FePd$_2$Al$_3$ [P-3m1]
functional: DFT (r2SCAN)
remark: not the ground state
volume per atom: 13.6 Å^3/atom

ordered AlAs$_{0.4}$Sb$_{0.6}$ [I-4m2]
functional: hybrid DFT (HSE06)
theoretical minimum direct energy gap: 1.419 eV

PtAuAl$_2$ [Fm-3m], using the PtPdAl$_2$ cell parameters
functional: AM05
N(E) within ~0.2 eV of E$_F$: 0.235 states/eV per atom
⟨v$_F$⟩: 11.62 10⁵ m/s

ordered SrW$_{0.5}$Mo$_{0.5}$O$_4$ [I-4]
functional: hybrid DFT (HSE06)
volume per atom: 14.8 Å^3/atom

Sc4Cu3Ag [Im-3m]
functional: PET-OMAD-S (machine-learned potential)
bulk modulus K: 90 GPa

HfGaAl [P4/nmm]
functional: DFT-PBEsol
lowest optical phonon frequency at Γ (imaginary shown as negative): 70.13 cm-1
e-ph resistivity at 300 K (I ∥ ab): 24.62 μΩ·cm
phonon contribution to the c-axis resistivity at 300 K: 19.53 μΩ·cm
electron-phonon mass enhancement parameter λ: 0.331
mean free path of electrons at 300 K: 8.361 nm

ScGaSb2S6 [Pm]
functional: DD-RSH-CAM
theoretical band gap: 1.58 eV

ErOF [P4/nmm]
functional: HLE17
largest local magnetic moment (spin contribution): 2.625 μB